Simulation summary

Compound & Case & Functional & Remark & Result \\
\hline
non-crystalline HfO$_2$ with 6.7 surface OH groups per square nanometer & reaction [C6H6N]* + ZrCl4 → Cl* + [C6H6N]ZrCl3 at a full inhibitor layer of aniline (bound by aniline + OH* → C6H6N* + H2O; 4.2 per nm²), at a gas pressure of 10 Pa, in a 1.19 nm² simulation cell & transition-state theory on ωB97M-V//r2SCAN+rVV10 & not checked against measurements; one patch of a glass that a learned potential made; with estimated vibrations & lg(r$_{net}$ / s⁻¹) per site, competing pathways excluded, T = 150 °C -7.6; lg(r$_{net}$ / s⁻¹) per site, competing pathways excluded, T = 250 °C -6.4; lg(r$_{net}$ / s⁻¹) per site, competing pathways excluded, T = 350 °C -5.5 \\
clean Cu(111) surface & reaction [C4H9S]* + AlH3(NMe3) → [C4H9S]AlH3* + NMe3 (AlH3(NMe3) = trihydrido(trimethylamine)aluminium) at a full inhibitor layer of butanethiol (bound by BuSH → C4H9S* + ½ H2; 6.1 per nm²), at a gas pressure of 10 Pa, in a 1.48 nm² simulation cell & transition-state theory on r2SCAN+rVV10 & not checked against measurements; a higher saddle may lie on the way; with estimated vibrations & lg(r$_{net}$ / s⁻¹) per site, competing pathways excluded, T = 150 °C -26.8; lg(r$_{net}$ / s⁻¹) per site, competing pathways excluded, T = 250 °C -21.6; lg(r$_{net}$ / s⁻¹) per site, competing pathways excluded, T = 350 °C -18.1 \\
bare Ru(0001) & reaction C5H9O2* + H2 → tBuCOOH + H* at a full inhibitor layer of pivalic acid (bound by tBuCOOH → C5H9O2* + ½ H2; 3.8 per nm²), 1.57 nm² cell & RPBE//r2SCAN+rVV10 & r2SCAN+rVV10 missed its lab check on layers' densities and losses & apparent barrier (transition state vs. separated reactants) 0.42 eV; reaction energy from the separated reactants to the adsorbed products -0.16 eV; reaction energy including product desorption, relative to the separated reactants -1.63 eV; product desorption energy -1.46 eV \\
bare cubic-phase TaN(100) with a distortion & reaction Mo(PhEt)2 → C16H19Mo* + H* (by C-H scission, on the surface's metal atoms; Mo(PhEt)2 = bis(ethylbenzene)molybdenum), 1.54 nm² surface unit cell & r2SCAN+rVV10 & this method missed its lab check on barriers; a higher saddle may lie on the way; a structure isn't fully relaxed; the adsorbed molecule has a nearly broken bond; the ideal slab's distortion is peculiar to this cell & activation barrier from the adsorbed state 0.68 eV \\
amorphous Al$_2$O$_3$ (7.2 OH·nm⁻²) following chemisorption of Ru(chd)(CO)$_3$ as Ru(chd)(CO)$_2$* + CO & reaction Ru(chd)(CO)2* + H2 → Ru(chd)(CO)(H2)* + CO, 1.11 nm² surface unit cell & ωB97M-V//r2SCAN+rVV10 & not checked against measurements; one patch of a glass that a learned potential made; the ligand could probably leave far faster unaided; the slab has a lower form & activation barrier from the adsorbed state 1.64 eV; apparent barrier (transition state vs. separated reactants) 1.51 eV \\
clean W(110) surface & reaction [C4H9S]* + HfCp(OMe)3 → OMe* + [C4H9S]Hf(C5H5)(OMe)2 (HfCp(OMe)3 = (cyclopentadienyl)trimethoxohafnium) at a full inhibitor layer of butanethiol (bound by BuSH → C4H9S* + ½ H2; 6.1 per nm²), at a gas pressure of 10 Pa, in a 1.48 nm² simulation cell & transition-state theory on rev-vdW-DF2//r2SCAN+rVV10 & not checked against measurements; an inhibitor lifts off the surface, over an unknown barrier; from a constrained structure, not a true saddle; with estimated vibrations & log10 of the surface reaction rate constant relative to the adsorbed state, k in s⁻¹, T = 250 °C -59.7 \\
bare TiN(100) slab & reaction C5HF6O2* + H2 → Hhfac + H* at a full inhibitor layer of hexafluoroacetylacetone (enol) (bound by Hhfac → C5HO2F6* + ½ H2; 2.8 per nm²), at a gas pressure of 10 Pa, in a 1.78 nm² simulation cell & transition-state theory on rev-vdW-DF2//r2SCAN+rVV10 & r2SCAN+rVV10 missed its lab check on layers' densities and losses; a higher saddle may lie on the way; an unconfirmed saddle; an upper limit; its electronic state is in doubt; other bonds change too; the loss may only thin the layer & lg(r$_{net}$ / s⁻¹) per site, competing pathways excluded, T = 150 °C -17.5; lg(r$_{net}$ / s⁻¹) per site, competing pathways excluded, T = 250 °C -12.6; lg(r$_{net}$ / s⁻¹) per site, competing pathways excluded, T = 350 °C -9.9; lg(r$_{net}$ / s⁻¹) per site, competing pathways excluded, T = 450 °C -8.1 \\
clean Mo(110) surface & reaction ZnEt2 → C4H9Zn* + H* (by C-H scission; ZnEt2 = diethylzinc) at a full inhibitor layer of butanethiol (bound by BuSH → C4H9S* + ½ H2; 5.9 per nm²), less one molecule per cell,, at a gas pressure of 10 Pa, in a 1.54 nm² simulation cell & transition-state theory on rev-vdW-DF2//r2SCAN+rVV10 & not checked against measurements; from a constrained structure, not a true saddle; other bonds change too; the top may be a constrained point on the way into the layer; with estimated vibrations & E$_a$(from adsorbed state, 250 °C) in the Arrhenius rate law 0.33 eV; log10 of the surface reaction rate constant relative to the adsorbed state, k in s⁻¹, T = 250 °C 8.9; log10(k_−1/s⁻¹) for the reverse step at 250 °C -2.8; log10 of the reaction probability per surface collision at 250 °C -5.9 \\
amorphous Ta2O5 with 4.7 OH per nm² & reaction [C2H3O2]* + MoCl5 → Cl* + [C2H3O2]MoCl4* at a full inhibitor layer of acetic acid (bound by AcOH + OH* → C2H3O2* + H2O; 3.9 per nm²), less one molecule per cell,, 1.27 nm² cell, gas at 10 Pa & transition-state theory on optB88-vdW//r2SCAN+rVV10 & not checked against measurements; a higher saddle may lie on the way; an unconfirmed saddle; in the adsorbed product the ligand only bridges to the surface; one patch of a glass that a learned potential made; other bonds change too; the product can fall back, so it assumes a further step that takes 1 s; the slab has a lower form; with estimated vibrations & lg(r$_{net}$ / s⁻¹) per site, competing pathways excluded, T = 250 °C -2.4; lg(r$_{net}$ / s⁻¹) per site, competing pathways excluded, T = 400 °C -2.3 \\
clean Co(0001) surface & reaction C5H14NSi* → CH3* + C4H11NSi* at a full inhibitor layer of (dimethylamino)trimethylsilane (bound by SiMe3(NMe2) → SiC5H14N* + ½ H2; 2.0 per nm²), 1.47 nm² surface unit cell & transition-state theory on r2SCAN+rVV10 & this method missed its lab check on layers' densities and losses; with estimated vibrations & activation energy of the forward reaction from the local Arrhenius slope at 250 °C 1.00 eV; log₁₀(A$_f$/s⁻¹) at 250 °C 12.5; common logarithm of the forward-reaction rate coefficient in s⁻¹ at 250 °C 2.9; log₁₀ of the forward reaction rate per surface site (s⁻¹) at 250 °C, back reaction ignored 2.9 \\
bare NiAl(110) & reaction MoCl5 → MoCl4* + Cl* at a full inhibitor layer of butanethiol (bound by BuSH → C4H9S* + ½ H2; 6.5 per nm²), 0.92 nm² cell & r2SCAN+rVV10 & a surface atom is drawn up, over an unknown barrier; an unconfirmed saddle; the inhibitors move aside, over an unknown barrier & d$_{TS}$(Mo–Cl), reacting atoms 3.16 Å; d$_{TS}$(Mo–Al), reacting atoms 3.06 Å; d$_{TS}$(Cl–Al), reacting atoms 2.17 Å \\
bare NiSi(010), in the setting Pnma, whose b is the shortest axis & reaction C5H14NSi* → CH2* + C4H12NSi* at a full inhibitor layer of (dimethylamino)trimethylsilane (bound by SiMe3(NMe2) → SiC5H14N* + ½ H2; 0.9 per nm²), 1.13 nm² cell & rev-vdW-DF2//r2SCAN+rVV10 & r2SCAN+rVV10 missed its lab check on layers' densities and losses; the slab has a lower form & activation energy 1.86 eV \\